Task: estimate the LAK on r2SCAN geometries result for an O atom (bonded to 2 Ga and 1 Zn; to 2 Ga and 2 Zn without the defect; 1.90 Å from the defect) at an O vacancy holding two H (charge +2; as one H on metal and a hydroxyl; the missing O was bonded to 1 In, 1 Ga and 1 Zn; nearest metals Ga at 2.1 Å, Zn at 2.2 Å, In at 2.7 Å, Ga at 2.8 Å and Zn at 3.1 Å) in non-crystalline In–Ga–Zn oxide with [In]:[Ga]:[Zn] = 1:4:1 (remark: such values missed their lab check; a learned potential made the glass).
Answer: oxygen-17 quadrupolar coupling C_Q 4.34 MHz